Calculations on Ca₂In₃MgZn₄ (C222, no. 21) with PBEsol yield a polycrystalline transverse sound velocity of 2.169 km s⁻¹ and a Debye temperature derived from elastic moduli of 258.3 K.

Calculations on Nb3MoCo2 (Fmm2) with HSE06 (remark: doubtful: it includes the strain energy of another functional's geometry) yield an E_f of 0.11 eV atom⁻¹.